Computed values

Hf substituting for Zn near the a-HfO2/a-InGaZn4O7 interface, 2.1 Å deep in the a-InGaZn4O7 layer measured from interface 1, bonded to 4 O by TASK (remark: one site in one model; shallow levels aren't counted) => lowest-formation-energy charge state across the whole amorphous InGaZn4O7 band gap 2 e